[ωB97M-V/SMD//B3LYP-D4] first transition state in the aqueous oxidation of the Si-Si bond of Si(GeH3)(SiH3)(OH)-SiH3 (a cluster model of SiGe) by peracetic acid, 3 further explicit waters, etchant at 1 mol/L, multistep oxidation; at this point: Si-O forms and 2 H transfers: Si-Si Wiberg bond order (bond to the leaving group) = 0.93, intrinsic atomic orbital charge on the central Si = 0.65 e, intrinsic atomic orbital charge on the leaving Si = 0.33 e, Si-O Wiberg bond order (forming bond) = 0.24
[r2SCAN-D4//ωB97X-D3(BJ)] gas-phase electron-impact dissociative ionization SiFClI + e⁻ → I⁺ + SiFCl + 2e⁻ (remark: not checked against measurements): thermochemical threshold energy at 0 K = 12.01 eV
[r2SCAN + Landauer transport] bcc Mo Σ7(321)[-111] symmetric tilt GB with W solute, occupying Mo lattice sites, 5.38 solutes per nm² (remark: this method missed its lab check on pure metals' clean boundaries; the solute hardly binds there; the solute's site lies off the boundary plane; may not be converged): specific resistance added to the clean boundary's = 0.039 fΩ m², specific resistance = 0.806 fΩ m², mean electron reflection probability = 49.0 %, Landauer conductance per area = 0.6078 ×10¹⁵ S/m²
[HSE06] near-interfacial V_O defect with one Se atom added, a-SiO₂ on a-InGaZnO₄, model #2, d_int = 1.2 Å (in a-InGaZnO₄, from interface #1) (remark: one site in one model; includes a wider rearrangement of the stack; not checked against measurements): binding energy (positive if bound) relative to a free Se atom (charge +1 before and after) = 2.83 eV
[r2SCAN+rVV10] a free-standing (100) film of 6 cation layers cut from β (C2/m) Ga2O3, indexed on a 12.2 × 3.0 × 5.8 Å cell, 2×1 cell, with 1 × (O added as a peroxide) on each face per 35 Å² cell (remark: not checked against measurements): change from the bulk in the spacing between cation layers 1 and 2 (counted from the surface, mean of both faces) = 0.1 %, change from the bulk in the spacing between cation layers 2 and 3 (counted from the surface, mean of both faces) = -1.1 %, change from the bulk in the spacing between cation layers 3 and 4 (counted from the surface, mean of both faces) = -0.1 %
[r2SCAN+rVV10] polar Pca2₁ phase of ZrO₂ with 6.25 cat.% Ce, on a (111) polar-phase template at +3% epitaxial strain, in its own energetically favored orientation, one Zr₃₀Ce₂O₆₄ quasirandom configuration: effective coordination number of Ce = 6.6, mean bond length of Ce = 2.278 Å, effective coordination number of Zr = 6.4, mean bond length of Zr = 2.153 Å, effective coordination number of O = 3.2, mean bond length of O = 2.160 Å
[DD-PBE0] an O vacancy in amorphous InGaZnO4 (cooled at 270 K/ps), mean over samples (remark: a learned potential made the glass; not checked against measurements): transition level below conduction band (+2/0, between each charge's most stable site) = 0.28 eV
[ωB97X-D3(BJ)] gaseous SnF4(NH3), name: amminetetrafluorotin: largest F-Sn-N angle = 180 degrees
[B2GP-PLYP-D3(BJ)//ωB97X-D3(BJ)] the gas-phase dissociative ionization e⁻ + GeH(OMe) → GeH⁺ + OCH3 + 2 e⁻ (remark: not checked against measurements): thermochemical threshold energy at 0 K = 11.56 eV
[PBEsol] P21/c Hf₀.₅Zr₀.₅O₂, on a (001) polar-phase template at -3% epitaxial strain, in its own energetically favored orientation, one Hf₁₆Zr₁₆O₆₄ quasirandom configuration (remark: not checked against measurements): mean static permittivity (at fixed strain) = 18.2, static permittivity normal to the film (at fixed strain, with its long axis along the film's normal and its twofold axis in the film's plane) = 15.5, mean optical permittivity = 5.18, lowest principal static permittivity (at fixed strain) = 15.3, middle principal static permittivity (at fixed strain) = 19.0, highest principal static permittivity (at fixed strain) = 20.3
[r2SCAN+rVV10] bare (100) face of TiN, reaction RuCp2 → C10H9Ru* + H* (by C-H scission, on the surface's metal atoms; RuCp2 = bis(cyclopentadienyl)ruthenium) at a full inhibitor layer of bis(dimethylamino)dimethylsilane (bound by SiMe2(NMe2)2 → SiC4H12N* + C2H6N*; 1.1 per nm²), 1.78 nm² supercell (remark: not checked against measurements): transition-state energy (relative to the separated reactants) = 1.18 eV, shift of the transition-state energy by the inhibitor (inhibited less uninhibited surface, each at its best site) = 0.44 eV, reaction energy (from the separated reactants to the adsorbed products) = 0.15 eV
[PBEsol] Σ19 [1-10](116) symmetric tilt boundary in CsCl-type NiAl (remark: not checked against measurements): grain boundary energy = 1.080 J/m²